{"formula": "Hf2NbN3", "sg": "Immm", "case": "(001) slab, film thickness 14.2 Å", "xc": "DFT-PBEsol", "work function φ [eV]": 3.55}